First-principles data

formula & symmetry & functional & remark & heat of formation [eV atom⁻¹] \\
\hline
rhombohedral Sr$_4$Pt$_2$Pd & R$\bar{3}$m, No. 166 & DFT (LDA) & doubtful: it includes the strain energy of another functional's geometry & -0.63 \\